Simulation summary

RhScZn2 (space group I4/mmm) by r2SCAN => CIELAB lightness L* 77, redness (a*) -3, b* -5, C* 6
WFe4Pd (space group F-43m) by r2SCAN => bare conduction-electron plasma energy Ep 3.67 eV, energy of the lowest-lying plasmon 16.29 eV, quasi-static Q_LSPR (−ε1/ε2) at 633 nm 0.06, solar-weighted absorptance of an optically thick sample 38 %, luminous transmittance of a 10 nm thick film 17 %, mean imaginary dielectric constant ε₂ due to interband transitions at wavelengths of 800 to 2500 nm 54
cubic perovskite cesium strontium chloride by r2SCAN+SOC => Eg (r2SCAN+SOC) 5.81 eV
Cl5NiRb2 (space group I4mm) by r2SCAN+U+rVV10 => calculated electronic band gap 0.53 eV
Li2CdI4 (space group I-4) by r2SCAN+rVV10 shifted to the HSE06 gap => long-wavelength index of refraction 1.94, ε∞ 3.76, index of refraction at 589 nm 2.00, Δn (long-wavelength limit) 0.008, birefringence at a wavelength of 589 nm 0.010, V-number 20
Al3Ca2Ge2MgPt (space group Amm2) by r2SCAN => Ca 3d projected DOS at the Fermi level (states/eV per Ca atom) 0.25, Pt 5d projected DOS at the Fermi level (states/eV per Pt atom) 0.079, Al 3p projected DOS at the Fermi level (states/eV per Al atom) 0.28, Ge 4s projected DOS at the Fermi level (states/eV per Ge atom) 0.010, Ge 4p projected DOS at the Fermi level (states/eV per Ge atom) 0.40
Co4(C2O4)(PO4)2·2H2O (space group P21/c) by HSE06 => calculated direct band gap 4.26 eV
Ni14GaAs (space group P4/mmm) by r2SCAN => calculated electronic band gap 0.00 eV
cobalt phosphosulfide (space group Pbca) by r2SCAN+SOC => valence-band spin splitting Δv 0.00 meV, k-linear spin-splitting coefficient of the valence band 0.00 eV Å, CB spin splitting 0.00 meV, spin-splitting coefficient α for conduction electrons 0.00 eV Å
Sc(NO3)3·5H2O (space group P-1) by r2SCAN => non-SOC r2SCAN band gap 3.85 eV
Ta5Tc4Os (space group P4/mmm) by r2SCAN => volume-specific absorption cross-section σ_abs/V of a small sphere in H₂O (400–700 nm) 6.7 μm²/μm³, volume-specific absorption cross-section σ_abs/V of a small sphere in H₂O (700–1350 nm) 3.1 μm²/μm³
CaSc4Sb5 (space group Immm) by r2SCAN+rVV10 => electronic density of states N(EF) with SO coupling 0.23 per eV per atom